Simulation summary

The (110) surface plane of Ni4Nb2O9 (nickel niobium oxide) in #60 was studied in r²SCAN, where its surface energy per unit area equals 1.19 J m-2. The (102) surface plane of HfGeTe3 in #62 was studied in r²SCAN, where its surface energy per unit area equals 0.07 J m-2. Within r²SCAN, the (211) surface plane of L12 Ni3Ge is found to have a surface energy per unit area of 2.12 J m-2. Within r²SCAN, the (113) surface plane of SrPbBr2F2 in #99 is found to have a surface energy per unit area of 0.33 J m-2. Within r2SCAN+rVV10, the (011) surface plane of LaCuTeSe in #14 is found to have a surface energy per unit area of 0.66 J m-2. The (10-10) surface plane of Mn4FeGe3 (manganese iron germanide) in #162 was studied in r²SCAN, where its surface energy per unit area equals 1.37 J m-2. Within r²SCAN, the (211) surface plane of cubic scandium dodecaboride is found to have a surface energy per unit area of 3.01 J m-2. The (010) surface plane of Zr3Ni2Ge3 (zirconium nickel germanide) in #63 (no spin) was studied in r²SCAN, where its surface energy per unit area equals 1.60 J m-2. The (100) surface plane of MoGa15Ge4Sb8Te4 in #1 was studied in r2SCAN+rVV10, where its surface energy per unit area equals 0.73 J m-2. Within r²SCAN, the (02-3) surface plane of Sr8HfZr7O24 (strontium hafnium zirconium oxide) in #2 is found to have a surface energy per unit area of 1.34 J m-2. Within r²SCAN, the (010) surface plane of Ag4Hg3Sn2Se9 (silver mercury tin selenide) in #1 is found to have a surface energy per unit area of 0.24 J m-2. The (100) surface plane of S2O5F2 in #114 was studied in r2SCAN+rVV10, where its surface energy per unit area equals 0.12 J m-2. The (100) surface plane of La2OS2 in #14 was studied in r²SCAN, where its surface energy per unit area equals 0.80 J m-2. Within r2SCAN+rVV10, the (210) surface plane of CaMg3O4 (calcium magnesium oxide) in #221 is found to have a surface energy per unit area of 1.43 J m-2. The (012) surface plane of UMoC2 (uranium molybdenum carbide) in #62 was studied in GGA-PBEsol, where its surface energy per unit area equals 3.01 J m-2. The (01-12) surface of HoMo6Se8 in R-3 was studied in r²SCAN, where its surface energy per unit area equals 0.58 J m-2. Within GGA-PBEsol, the (20-1) surface plane of UCo3Si2 (uranium cobalt silicide) in #12 is found to have a surface energy per unit area of 2.51 J m-2. The (001) surface plane of CuMg15S16 (copper magnesium sulfide) in #139 was studied in r²SCAN, where its surface energy per unit area equals 0.48 J m-2. The (103) surface plane of tetragonal strontium titanium oxide was studied in r²SCAN, where its surface energy per unit area equals 1.25 J m-2. Within r²SCAN, the (210) surface of MnCoP in Pnma is found to have a surface energy per unit area of 1.63 J m-2. Within r²SCAN, the (0001) surface plane of K5CuSb2 (potassium copper antimonide) in #166 is found to have a surface energy per unit area of 0.26 J m-2. The (210) surface plane of ZrCoSi (zirconium cobalt silicide) in #62 was studied in r²SCAN, where its surface energy per unit area equals 2.17 J m-2. Within r²SCAN, the (11-20) surface of HfNi6Si4 in R-3m is found to have a surface energy per unit area of 1.91 J m-2. Within r2SCAN+rVV10, the (131) surface plane of Pb6Se5 (lead selenide) in #12 is found to have a surface energy per unit area of 0.29 J m-2. The (001) surface plane of rock-salt zirconium(III) nitride was studied in r²SCAN, where its surface energy per unit area equals 1.59 J m-2. The (001) surface plane of In24GaAl7N32 (indium gallium aluminum nitride) in #1 was studied in r²SCAN, where its surface energy per unit area equals 1.55 J m-2. Within r²SCAN, the (21-31) surface plane of Ca4PtO6 (calcium platinum oxide) in #167 is found to have a surface energy per unit area of 1.29 J m-2. Within r²SCAN, the (011) surface plane of Y2Co2Cu intermetallic in #71 is found to have a surface energy per unit area of 1.42 J m-2. Within r²SCAN, the (100) surface plane of Fe11Rh5 intermetallic in #123 is found to have a surface energy per unit area of 2.57 J m-2. The (110) surface plane of Pd5Se4 (palladium selenide) in #87 was studied in r²SCAN, where its surface energy per unit area equals 0.32 J m-2. The (001) surface plane of B27 hafnium monoboride was studied in LDA, where its surface energy per unit area equals 2.90 J m-2. The (001) surface plane of ZnC2O4 (zinc(II) oxalate) in #14 was studied in r²SCAN, where its surface energy per unit area equals 0.24 J m-2.